SbBO3 in P-1 by r2SCAN+D3(BJ) -> computed E_gap 3.31 eV
Y2IrGe in P2_1/m by optB88-vdW -> computed E_gap 0.00 eV
Nb2Mo2Co3 in P3m1 by HISS -> computed E_gap 0.00 eV
Nb2W5(0001) in R-3m, 6.4 Å slab by MGGAC -> computed E_gap 0.00 eV
NbMo2SSe5 in Cm by BEEF-vdW -> computed E_gap 0.00 eV
W7Ni6(10-11) in R-3m, 12.2 Å slab by vdW-DF-cx -> computed E_gap 0.00 eV
V5Cr4Zn(110) in P4/mmm, 4.1 Å slab by DFT (PBEsol) -> computed E_gap 0.00 eV
ordered Cd0.4Zn0.6S0.4Se0.6(100) in Imm2, 4.0 Å slab by r2SCAN meta-GGA -> computed E_gap 2.48 eV
TaNbCrRu, (110) film, about 11 Å thick by HSE06 hybrid DFT -> computed E_gap 0.00 eV
RbNbCl6(11-20) in R-3m, 14.4 Å slab by HSE06 hybrid DFT -> computed E_gap 3.25 eV
BaNiGe2(11-20) in R-3m, 14.2 Å slab by HSE06 hybrid DFT -> computed E_gap 0.00 eV
Ca2GeP2(100) in Cmc2_1, 7.6 Å slab by HSE06 hybrid DFT -> computed E_gap 0.99 eV
ordered Sr0.25Ca0.75Pd in P4/mmm by HSE06 hybrid DFT -> computed E_gap 0.00 eV
Sr2SnBiO6 in Fm-3m by OFR2 -> computed E_gap 0.00 eV
FeRhCo2(100) in I-4m2, 7.2 Å slab by r2SCAN+rVV10 -> computed E_gap 0.00 eV
KVCl6 in F-43m by HISS -> computed E_gap 2.45 eV
Rh2NiAl(110) in Fm-3m, 6.2 Å slab by HISS -> computed E_gap 0.00 eV
MgPd5Al2 in Fmmm by r2SCAN meta-GGA -> computed E_gap 0.00 eV
Sc2ZrN2(11-20) in R-3m, 9.6 Å slab by HSEsol -> computed E_gap 0.00 eV
ordered Mg0.2Cd0.8Se, (010) film, slab thickness ca. 9 Å, Miller indices {110} in the underlying cubic lattice, S substitution at the outermost Se positions by HSE06 hybrid DFT -> computed E_gap 2.61 eV
SrMgZn(101) in P4/nmm, 7.9 Å slab by r2SCAN meta-GGA -> computed E_gap 0.00 eV
SrCrMn2F8 in Cmmm by DFT (PBEsol) (remark: not the ground state) -> computed E_gap 0.49 eV
Cd3SSe2 in P63mc, (10-10) surface, 7.3 Å film by HSEsol -> computed E_gap 2.16 eV
Ba3WO6 in C2/m, (010) surface, 9.1 Å film by HSE12 -> computed E_gap 3.66 eV